Rh5 Ru7 [P-6m2, hexagonal]; DFT-LDA (remark: doubtful: it includes the strain energy of another functional's geometry); formation energy: 0.01 eV/atom
Ag1 Cu1 In2 S3 Te1 [Cm, monoclinic]; DFT (PBEsol); formation energy: -0.39 eV/atom
Cu4Mo3WO14 [P1]; DFT (PBEsol) (remark: doubtful: the cell isn't fully relaxed); formation energy: -1.56 eV/atom
Au1 Cu3 In5 Sn3 [Cm, monoclinic]; r2SCAN meta-GGA; formation energy: -0.08 eV/atom
S6 Sn1 Ti1 V1 [R3, rhombohedral]; vdW-DF3-opt1 (remark: doubtful: it includes the strain energy of another functional's geometry); formation energy: -0.94 eV/atom
Au2 Pt3 [R-3m, rhombohedral]; PET-OMat-S (machine-learned potential); formation energy: 0.01 eV/atom
Ir1 Pd2 Sn4 [R-3m, rhombohedral]; HSE06 hybrid DFT (remark: doubtful: it includes the strain energy of another functional's geometry); formation energy: -0.46 eV/atom
BaIn2Ga2 [I4/mmm]; r2SCAN+D3(BJ) (remark: doubtful: it includes the strain energy of another functional's geometry); formation energy: -0.52 eV/atom
As1 Ba1 Cu1 [I41md, tetragonal]; r2SCAN+D3(BJ)+SOC (remark: doubtful: it includes the strain energy of another functional's geometry); formation energy: -0.86 eV/atom
β-OsP4; DFT-LDA (remark: doubtful: it includes the strain energy of another functional's geometry); formation energy: -0.46 eV/atom
EuGe2-type BaSi2; rMS-RPBEl (remark: doubtful: it includes the strain energy of another functional's geometry); formation energy: -0.33 eV/atom; vs experimental value: BaSi2 (Pnma): formation enthalpy = -36.6 kcal/mol, or -0.529 eV/atom (298 K)
G-phase Ti6Ni7Al16; MACE-MPA-0 (machine-learned potential); formation energy: -0.56 eV/atom
ordered CuAlTe0.25Se0.75S [P1, triclinic]; DFT (PBEsol); formation energy: -0.66 eV/atom
Pd9NiSn2 [P4/mmm]; HSE06 hybrid DFT (remark: not the ground state; doubtful: it includes the strain energy of another functional's geometry); formation energy: -0.40 eV/atom
Ag1 Nb1 S4 Ta1 [P3m1, trigonal]; DFT-LDA (remark: doubtful: it includes the strain energy of another functional's geometry); formation energy: -1.06 eV/atom
ordered HfTa2Si0.5Ge1.5 [Amm2, orthorhombic]; MS2 (remark: doubtful: it includes the strain energy of another functional's geometry); formation energy: -0.52 eV/atom
In4AlP2Sb3 [C2]; PBEsol+D3 (remark: doubtful: it includes the strain energy of another functional's geometry); formation energy: -0.14 eV/atom
Ga1 Ru5 Ti4 [P4/mmm, tetragonal]; HSE06 hybrid DFT (remark: doubtful: it includes the strain energy of another functional's geometry); formation energy: -0.96 eV/atom
Co1 Fe3 Mn1 [Cmmm, orthorhombic]; r2SCAN meta-GGA (remark: doubtful); formation energy: -0.01 eV/atom
Ba2 Ca1 La1 Te4 [P2/m, monoclinic]; r2SCAN+SOC; formation energy: -1.96 eV/atom
Fe1 Rh2 S4 [Fd-3m, cubic]; r2SCAN meta-GGA; formation energy: -0.48 eV/atom
Pt1 S6 Sn1 V1 [Cm, monoclinic]; DFT (PBEsol) (remark: doubtful: it includes the strain energy of another functional's geometry); formation energy: -0.53 eV/atom
Co3 Fe2 [R-3m, rhombohedral]; DFT (PBEsol) (remark: not the ground state); formation energy: 0.07 eV/atom
S1 Zr3 [Cmcm, orthorhombic]; mBEEF (remark: doubtful: it includes the strain energy of another functional's geometry); formation energy: -0.85 eV/atom
Co3 Fe4 Ni1 Pt4 [Imm2, orthorhombic]; DFT (PBEsol); formation energy: -0.09 eV/atom
Bi1 La3 O3 [C2/m, monoclinic]; DFT (PBEsol); formation energy: -2.85 eV/atom
Ag1 Na1 S4 Sn1 Zn1 [I-4, tetragonal]; MACE-MPA-0+D3(BJ) (machine-learned potential); formation energy: -0.65 eV/atom
Ge1 O1 Se1 [P31, trigonal]; DFT (PBEsol); formation energy: -0.82 eV/atom
Mo5S6Se4 [Cm]; PET-MAD-S 1.6+D3(BJ) (machine-learned potential); formation energy: -0.94 eV/atom
ordered Nb2Te0.5S2.5 [Cm, monoclinic]; r2SCAN meta-GGA (remark: doubtful: it includes the strain energy of another functional's geometry); formation energy: -1.06 eV/atom
Ir2 Si1 [Pnma, orthorhombic]; MACE-MPA-0 (machine-learned potential); formation energy: -0.47 eV/atom
Al1 La3 Zn2 [P4/mmm, tetragonal]; r2SCAN meta-GGA; formation energy: -0.34 eV/atom